First-principles data

r²SCAN+rVV10//rev-vdW-DF2 predicts that (CH₃)₃CNH₂ on tetragonal MoSi₂(112) with Si termination (remark: the same calculation in rev-vdW-DF2 missed its lab check on binding energies) has a harmonic free energy of adsorption at 10 Pa (200 °C) of -0.17 eV, a harmonic free energy of adsorption at 10 Pa (300 °C) of 0.09 eV and a harmonic free energy of adsorption at 10 Pa (400 °C) of 0.35 eV.
rev-vdW-DF2//r²SCAN+rVV10 gives the reaction [C6H17N2Si]* + Mo(PhEt)2 → [C6H17N2Si]Mo(PhEt)* + PhEt (Mo(PhEt)2 = bis(ethylbenzene)molybdenum) at a full inhibitor layer of bis(dimethylamino)dimethylsilane (bound by SiMe2(NMe2)2 → SiC6H17N2* + ½ H2; 2.0 per nm²) on bare Mo(110) (1.54 nm² cell) (remark: not checked against measurements; an unconfirmed saddle) an activation barrier (from the adsorbed state) of 2.56 eV.
r2SCAN meta-GGA gives intermetallic LiCu₂Sn (space group P6₃/mmc, hexagonal) a lattice constant a of 4.281 Å and a lattice constant c of 7.556 Å. Experimentally, LiCu2Sn (P63/mmc) has a = 4.303, c = 7.637 Å (ReB3 type superstructure, X-ray powder diffraction).
HSE06 (partly with r²SCAN force constants) + T-matrix and Boltzmann transport gives a Sb-for-Ge substitution (SbGe) in zinc-blende Ge₀.₅Si₀.₅ (space group F4̄3m, cubic) (ordered model, charge +1, no free-carrier scattering, 1e20 defects/cm³, 300 K, relaxation-time approximation) (remark: the same calculation in r2SCAN missed its lab check on dopants that give free carriers; the real, disordered material conducts heat much less well) a phonon frequency (below which 50% of the heat is carried) of 1.7 THz and a phonon mean free path (below which 50% of the heat is carried) of 870 nm.
r2SCAN meta-GGA predicts that the (415̄3) twin boundary of WC (WC structure) (remark: not checked against measurements) has a work of separation to the crystal's plain, relaxed faces of 4.39 J/m² and a work of cleaving the perfect crystal on the boundary's planes of 8.44 J/m².
r2SCAN meta-GGA predicts that an Ir-for-Al substitution (IrAl) in alpha-aluminum(III) oxide (charge 0, atom: Al with 6 O at 1.84 to 2.02 Å, 2.6 Å from the defect) has a Bader charge of Al (ground state) of 2.51 e and a change in the Bader charge of Al (from the perfect crystal) of 0.00 e.
rev-vdW-DF2 predicts that the reaction W(C₆H₆)₂(g) + 2/3 Si₃H₈(g) → WSi₂(s) + 2 C₆H₆(g) + 8/3 H₂(g), per W(C₆H₆)₂ consumed (remark: this method missed its lab check, putting depositions too far uphill) has an electronic reaction energy of -3.98 eV, a reaction free energy with each gas at 1 bar (200 °C) of -5.65 eV, a reaction free energy with each gas at 1 bar (300 °C) of -5.98 eV and a reaction free energy with each gas at 1 bar (400 °C) of -6.31 eV.
r²SCAN + T-matrix and Boltzmann transport gives Be on C's site in 4H-SiC (space group P63mc) (4H polytype, quasi-cubic (k) C site, charge -2, no free-carrier scattering, 1e20 defects/cm³) (remark: this method missed its lab check on dopants that give free carriers; the defect's scattering is probably a little low; the change in the bonds probably reaches beyond the atoms calculated) a mean phonon-defect scattering rate (2 THz) of 0.14 ns⁻¹, a mean phonon-defect scattering rate (3 THz) of 0.69 ns⁻¹, a mean phonon-defect scattering rate (4 THz) of 2.3 ns⁻¹, a mean phonon-defect scattering rate (6 THz) of 18 ns⁻¹, a mean phonon-defect scattering rate (8 THz) of 120 ns⁻¹ and a mean phonon-defect scattering rate (12 THz) of 110 ns⁻¹.
r2SCAN meta-GGA gives a Ga atom (neighbours O at 1.85, 1.86, 1.88 and 1.90 Å; nearest metal Ga at 2.85 Å; 1.86 Å from the defect) at an O vacancy (charge +1; the missing O was bonded to 3 Ga; nearest metals Ga at 1.7 Å, Ga at 1.9 Å, Ga at 2.0 Å, Ga at 3.1 Å and Ga at 3.4 Å) in amorphous Ga₂O₃ (remark: a learned potential made the glass; this form is never the stable one in HSE06) a net s spin on the atom (in its PAW sphere) of 0.013 electrons, a net p spin on the atom (in its PAW sphere) of 0.010 electrons and a net d spin on the atom (in its PAW sphere) of 0.007 electrons.
r2SCAN meta-GGA predicts that Nb on Y's site in cubic Y2O3 (space group Ia-3) (on the 8a site with 6 O neighbours at a mean 2.28 Å) (remark: the spin is unsure) has a unpaired electrons (charge +2) of 0.0, a unpaired electrons (charge +1) of 1, a unpaired electrons (charge 0) of 2, a unpaired electrons (charge -1) of 3, a local moment on the Nb atom (charge +1, in its PAW sphere) of 0.72 μB and a local moment on the Nb atom (charge 0, in its PAW sphere) of 1.42 μB.
r²SCAN on r²SCAN+rVV10 geometries predicts that a Hf atom (bonded to 4 F, and to N of the surface) of intact adsorbed HfF4 on clean TiN(100) surface (coverage 0.86 per nm²) has a Bader charge of Hf (ground state) of 2.48 e, a Bader charge of Hf (with the core hole, counting its charge) of 2.31 e and an adsorbate's gain of Bader electrons with the core hole (which overstates the charge transfer) of 1.07.
r2SCAN meta-GGA predicts that an In atom (neighbours O at 2.15, 2.20, 2.20, 2.21, 2.22 and 2.54 Å; nearest metal Zn at 3.08 Å) in amorphous In-Ga-Zn oxide (In:Ga:Zn = 1:1:2) (defect-free, quenched sample 6) (remark: not checked against measurements; a learned potential made the glass) has an initial-state In 1s binding-energy shift (relative to its element's mean in the defect-free film) of 0.20 eV.